First-principles data

bilayer of MoSiGeN4 (N-Si-N-Mo-N-Ge-N from the bottom) in AbBcBbA AcCbCcA stacking, anion positions in capital letters, lowest atomic plane first; rev-vdW-DF2 (remark: not checked against measurements); relative stacking energy, referenced to AbBcBbA BaAcAaB 77.14 meV per unit cell; van der Waals gap (distance between facing atomic planes) 3.443 Å; ΔV (top vacuum − bottom vacuum) -1044.6 mV
bilayer of WSiGeN4 (N-Ge-N-W-N-Si-N from the bottom) on MoSi2N4 in AbBcBbA AcCbCcA stacking, stacking sequence read from the bottom up, capital letters denote anions, lattice-matched by strain; LDA (remark: not checked against measurements); relative stacking energy, referenced to AbBcBbA BaAcAaB 62.98 meV per unit cell; van der Waals gap (distance between facing atomic planes) 3.551 Å; ΔV (top vacuum − bottom vacuum) 533.3 mV